{"compound": "Co3Pd2Ni2", "space_group": "R3m", "system": "+1.6% biaxial strain in the (0001) plane, other dimensions held", "method": "GGA-PBE", "average distance from each atom to its closest neighbor [Å]": 2.555, "smallest first-neighbour distance of palladium [Å]": 2.658, "largest Pd–ligand distance in the first coordination shell [Å]": 2.681}
{"compound": "iron telluride (FeTe)", "space_group": "Cmme", "system": "-2.4% biaxial strain in the (001) plane", "method": "rev-vdW-DF2", "magnetic moment [μB/atom]": 0.00}
{"compound": "ZnSnO₂", "space_group": "P4mm", "system": "at 1.5 GPa", "method": "rev-vdW-DF2", "remark": "doubtful", "hole effective mass m_h* harmonically averaged over directions [m0]": 0.920}
{"compound": "TaVC2", "space_group": "P4/mmm", "method": "SevenNet-0 (machine-learned potential)", "K_0 [GPa]": 328}
{"compound": "MoSSe", "system": "two-dimensional structure", "method": "HSE06@PBE", "computed VBM–CBM gap [eV]": 2.26}
{"compound": "Ba₄PbTi₅O₁₅", "space_group": "P4/mmm", "system": "-0.5% uniaxial strain along [110]", "method": "MACE-MPA-0 (machine-learned potential)", "mean atomic volume [Å^3/atom]": 13.0}
{"compound": "2H-aluminum phosphide", "method": "LDA", "lowest ω_opt(Γ) (< 0 if imaginary) [cm^-1]": 99.83}
{"compound": "Al₅InN₆", "space_group": "C2/m", "method": "WC", "computed E_g^dir [eV]": 3.331}